* HfSnSe4 [C2/m]: PET-MAD-S 1.6+D3(BJ) (machine-learned potential) volume per atom 25.8 A^3/atom
* NbMn2Al [Fm-3m]: PET-OMat-S (machine-learned potential) volume per atom 13.6 A^3/atom
* TiSi3O8 [P3m1]: r²SCAN volume per atom 18.6 A^3/atom
* KNaAu2 [P4/mmm]: PET-OMAD-S (machine-learned potential) volume per atom 25.0 A^3/atom
* In2Ga4PSbAs4 [Pm]: GGA-PBE volume per atom 26.2 A^3/atom
* LaIr2As2 [P4/nmm]: PET-OMAD-S (machine-learned potential) volume per atom 18.4 A^3/atom
* Hf2Zr2CN3 [C2/m]: MACE-MPA-0 (machine-learned potential) volume per atom 12.1 A^3/atom
* PdAuSn8 [C222]: LDA volume per atom 24.0 A^3/atom